Calculated properties

Calculations on the band of the symmetric N-H stretch of weakly hydrogen-bonded NH2 bonded to Si (one mode per cell) at the reacting site before the step N-H* + SiCl4 → N-SiCl3* + HCl on β-Si3N4(0001) surface terminated with 6.0 NH2 and 6.0 NH per nm² (A_cell = 1.5 nm²) with r2SCAN+rVV10 (remark: such values missed their lab check in r2SCAN+rVV10; rough for a hydrogen-bonded group) yield an anharmonic wavenumber (Morse estimate) of 3340 cm-1.